DFT (PBEsol) gives orthorhombic Ni₃Rh (Pmmn) a lowest optical phonon at the zone centre (negative if imaginary) of 127.6 cm⁻¹.
DFT-LDA predicts that rhombohedral SrBaSTe (R3m) has a lowest optical phonon at the zone centre (negative if imaginary) of 86.17 cm⁻¹.
DFT (PBEsol) gives rhombohedral Be₃MgSeTe₃ (R3m) a lowest optical phonon at the zone centre (negative if imaginary) of 41.60 cm⁻¹.
DFT-LDA gives monoclinic P₂Te₃ (C2/m) a lowest optical phonon at the zone centre (negative if imaginary) of 70.86 cm⁻¹.
DFT (PBEsol) gives cubic TlRhNbLi (F4̄3m) a lowest optical phonon at the zone centre (negative if imaginary) of 153.8 cm⁻¹ and a birefringence (extraordinary less ordinary index) of 0.000.
r2SCAN+rVV10 predicts that cubic C₁₂O₁₂Ru₄S₄ (I4̄3m) (at 4.5 GPa) has a lowest optical phonon at the zone centre (negative if imaginary) of 87.21 cm⁻¹.
PET-OMat-S (machine-learned potential) predicts that cubic MnSTe (F4̄3m) has a lowest optical phonon at the zone centre (negative if imaginary) of 104.9 cm⁻¹.
DFT (r2SCAN) gives triclinic C₄H₁₂I₄N₂ (P1̄) a lowest optical phonon at the zone centre (negative if imaginary) of 35.18 cm⁻¹.
DFT (r2SCAN) gives C4H7I2NS2 (Cc) (+1.6% uniaxial strain along [010]) a lowest optical phonon at the zone centre (negative if imaginary) of 24.18 cm⁻¹, a mean electronic relative permittivity of 3.572 and a long-wavelength refractive index (mean over directions) of 1.890.
rVV10 gives monoclinic Sn₃Se₄ (P2₁/c) a lowest optical phonon at the zone centre (negative if imaginary) of 21.34 cm⁻¹.
MACE-MPA-0 (machine-learned potential) predicts that tetragonal Al₂Ba₃O₆ (I4/mmm) has a lowest optical phonon at the zone centre (negative if imaginary) of 69.69 cm⁻¹.
rVV10 predicts that C4F12O5Sb2 (C2/c) has a lowest optical phonon at the zone centre (negative if imaginary) of 29.93 cm⁻¹.
MACE-MPA-0 (machine-learned potential) gives tetragonal Ni₃Mo₂CoGeSi₅ (P4mm) a lowest optical phonon at the zone centre (negative if imaginary) of 67.32 cm⁻¹.
DFT (r2SCAN) gives wurtzite InN (P6₃mc) a lowest optical phonon at the zone centre (negative if imaginary) of 87.13 cm⁻¹.
DFT (PBEsol) predicts that rhombohedral Ni₂CuSn₃ (R3̄c) has a lowest optical phonon at the zone centre (negative if imaginary) of 81.17 cm⁻¹.
PET-OMat-S (machine-learned potential) predicts that monoclinic Mo₂P₃ (C2/m) has a lowest optical phonon at the zone centre (negative if imaginary) of 116.0 cm⁻¹.
SevenNet-0 (machine-learned potential) gives Pt6In2SnSb (P-6m2) a lowest optical phonon at the zone centre (negative if imaginary) of -55.76 cm⁻¹.
PET-OMat-S (machine-learned potential) predicts that orthorhombic Zn₆Ir₃Ta₂Hf (Cmm2) has a lowest optical phonon at the zone centre (negative if imaginary) of 34.46 cm⁻¹.
DFT (PBEsol) predicts that tetragonal NiCu₂Ba₂O₂Se₂ (I4/mmm) has a lowest optical phonon at the zone centre (negative if imaginary) of 63.69 cm⁻¹.
PET-MAD-S 1.6 (machine-learned potential) predicts that orthorhombic In₄NP₂As (Pmm2) has a lowest optical phonon at the zone centre (negative if imaginary) of 56.99 cm⁻¹.
PET-MAD-S 1.6 (machine-learned potential) gives monoclinic IrNb₅ (C2/m) a lowest optical phonon at the zone centre (negative if imaginary) of 97.94 cm⁻¹.
SevenNet-0 (machine-learned potential) gives BaZn2O3 (Immm) a lowest optical phonon at the zone centre (negative if imaginary) of 84.38 cm⁻¹.
N12 predicts that trigonal RuSrTeO₆ (P312) has a lowest optical phonon at the zone centre (negative if imaginary) of 124.6 cm⁻¹.
hybrid DFT (HSE06) gives a sheet of C3NH5Cl a lowest optical phonon at the zone centre (negative if imaginary) of 20.41 cm⁻¹.